DFT results

At the r2SCAN+rVV10 level, the (111) surface of vacancy-ordered double perovskite Cs2TeCl6 (space group Fm-3m) (ending in CsCl3 over Te, from the bulk band edges) shows an IP of 6.14 eV. At the DFT-r2SCAN level, the (10-10) surface of Dy2O2(CN2) (space group P-3m1) (ending in half a plane of CN2 over DyO, from the bulk band edges) (remark: 4f levels left out) shows an IP of 6.00 eV. At the DFT-r2SCAN level, the (101) surface of MgRu2O6 (space group P42/mnm) (ending in O over RuO, from the bulk band edges) shows an IP of 6.71 eV. According to r2SCAN+rVV10, the (130) surface of BaYAuTeSe2 (space group Cmcm) (ending in Au over Ba, from the bulk band edges) has an IP of 3.86 eV. At the DFT-r2SCAN level, the (10-11) hexagonal Bi$_{2}$Si$_{3}$O$_{9}$ surface (space group P6$_{3}$/m) (SiO-terminated, with O beneath, from the bulk band edges) shows an IP of 5.93 eV. At the DFT-HSE06 level, the (10-11) rhombohedral ordered In$_{1.5}$Al$_{0.5}$O$_{3}$ surface (space group R-3) (terminated by a half-occupied layer of In, with O and O beneath, from the bulk band edges) shows an IP of 6.93 eV. According to r2SCAN+rVV10, the (010) monoclinic AgInTeSe surface (space group Cc) (InTeSe-terminated, with Ag beneath, from the bulk band edges) has an IP of 5.40 eV. According to DFT-HSE06, the (100) monoclinic Sr$_{2}$Co(PO$_{4}$)$_{2}$ surface (space group P2$_{1}$/c) (terminated by a half-occupied layer of Sr$_{2}$O$_{2}$, with PO beneath, from the bulk band edges) has an IP of 5.77 eV. According to DFT-r2SCAN, a (10-14)-oriented surface of rhombohedral Ca$_{2}$NBr (calcium nitride bromide) (space group R-3m) (Ca-terminated, with NBr beneath, from the bulk band edges) has an IP of 3.94 eV. According to DFT-r2SCAN, the (100) surface of Sr2Sn(OH)8 (space group P21/c) (ending in H (out of OH) over O, H, O (out of OH) and Sr, from the bulk band edges) has an IP of 6.44 eV. According to DFT-HSE06, the (001) monoclinic K$_{2}$NaTlO$_{3}$ surface (space group P2$_{1}$/c) (terminated by 2 O, with NaTl beneath, from the bulk band edges) has an IP of 5.35 eV. According to DFT-HSE06, the (101) orthorhombic Ba$_{2}$SrO$_{3}$ surface (space group Immm) (BaO-terminated, with SrO beneath, from the bulk band edges) has an IP of 3.77 eV.